Q: What does DFT (PBE) give for ScVSi (space group P4/nmm, #129)?
A: The largest atom-resolved magnetic moment is 0.16 Bohr magnetons, the magnetization is 0.10 T, the magnitude of the spin polarization at the Fermi level is 8 % and the E(lowest non-FM order) − E(FM) is 11.6 meV per magnetic atom.

Task: estimate the r2SCAN+rVV10 result for MnFeNi2Sb2 (space group P-4m2).
Answer: net magnetization 1.4 μB per atom

Q: What does hybrid DFT (HSE06) give for Bi₂PdO₂S₂ (space group Immm, #71)?
A: The formation energy per atom is -0.8 eV/atom.

Task: estimate the DFT (r2SCAN) result for LiAsTeS (space group C2, #5).
Answer: optical dielectric constant calculated with r2SCAN 23.77

Q: What does r2SCAN+U give for Ag3FeO4 (space group C2/m)?
A: The net magnetization is 0.0 μB per atom.

Task: estimate the DFT (r2SCAN) result for UBN₂ (space group P2₁/m, #11).
Answer: net magnetization 0.0 μB per atom

Q: What does DFT (r2SCAN) give for HfZn3Ga2 (space group P4/mmm)?
A: The net magnetization is 0.0 μB per atom.

Task: estimate the r2SCAN with independent particles and HSE06's gap result for Hg₇Ga₁₁Ge₇P₂₅ (space group P1, #1) (gap: HSE06, wavelength: 827, thickness: 500).
Answer: polarization anisotropy of the absorption onset 0.25 eV, absorption coefficient at 827 nm 0.45 per μm, maximum theoretical power conversion efficiency (PCE) of a solar absorber layer 500 nm thick 26.5 % and electronic contribution to the relative permittivity at the independent-particle level 10.89

Task: estimate the r2SCAN+U result for MgMn₄O₈ (space group P1̄, #2).
Answer: computed band gap Eg 1.3 eV

Task: estimate the r2SCAN+rVV10 result for Cd₂AuInSe₄ (space group I4̄, #82).
Answer: net magnetization 0.0 μB per atom

Q: What does DFT (r2SCAN) give for Ca₃EuN₂H₂ (space group R3m, #160) (remark: the magnetic order is undecided)?
A: The net magnetization is 0.9 μB per atom.

Task: estimate the spin-polarised G0W0@HSE06 (with PBE+U's spin-orbit coupling added) result for rhombohedral La₂NiMnO₆ (space group R3̄, #148) (start: HSE06).
Answer: HSE06+G0W0 band gap with spin-orbit coupling 3.22 eV, conduction-band-edge exchange splitting ΔEex (G₀W₀/HSE06 + SOC) 0.74 eV and onset of unoccupied d states measured from EC (G0W0+SOC, HSE06 starting point) 0.00 eV

Task: estimate the DFT (r2SCAN) result for half-Heusler LiMgBi.
Answer: formation energy with respect to competing phases -80 meV/atom

Task: estimate the hybrid DFT (HSE06) result for NaLi2AlF6 (space group P-1).
Answer: computed band gap Eg 10.4 eV

Task: estimate the DFT (r2SCAN) result for BaAl₂O₄ (space group P2₁2₁2₁, #19).
Answer: optical dielectric constant calculated with r2SCAN 2.86

Q: What does DFT (r2SCAN) give for LiCaBO₃ (space group P6̄2m, #189)?
A: The formation energy per atom is -2.8 eV/atom.

Task: estimate the DFT (r2SCAN) result for LiRuZn₂ (space group Fm3̄m, #225).
Answer: shear modulus of elasticity 42 GPa and Young's modulus 114 GPa

Task: estimate the DFT (PBE) result for YRh₅ (space group P6/mmm, #191).
Answer: formation energy per atom -0.3 eV/atom

Q: What does DFT (r2SCAN) give for CrNbVO₆ (space group P4₂nm, #102)?
A: The computed Eg^dir is 0.46 eV.

Q: What does hybrid DFT (HSE06) give for MnScF₆ (space group C2/m, #12)?
A: The HSE06 band gap is 3.12 eV.

Task: estimate the DFT (r2SCAN) result for MnCo₂Ru (space group F4̄3m, #216).
Answer: formation energy per atom 0.1 eV/atom

Q: What does DFT (r2SCAN) give for Ca₂PdBe₃ (space group R3̄m, #166)?
A: The mass density is 3.61 g/cc, the energy of cohesion is 3.29 eV/atom and the DOS(EF) is 0.56 per eV per atom.

Q: What does r2SCAN+U+rVV10 give for BeCrCl4 (space group I4/mcm)?
A: The largest atom-resolved magnetic moment is 3.40 Bohr magnetons, the magnetization is 0.00 T and the E(lowest non-FM order) − E(FM) is -3 meV per magnetic atom.

Q: What does hybrid DFT (HSE06) give for Ba₃Sc₂O₅Cl₂ (space group I4/mmm, #139)?
A: The computed band gap Eg is 5.2 eV.